DFT results

| Formula | Symmetry | System | Theory | Remark | Surface energy [J/m2] |
|---|---|---|---|---|---|
| CuSe2 | P63/mmc | (10-10) surface, 9.8 Å film | SCAN+rVV10 | doubtful: it includes the strain energy of another functional's geometry | 0.3 |
| hexagonal VNiGa(112̄0) surface | P6̄m2, hexagonal | thickness t = 8.1 Å | HSE03 | doubtful: it includes the strain energy of another functional's geometry | 2.2 |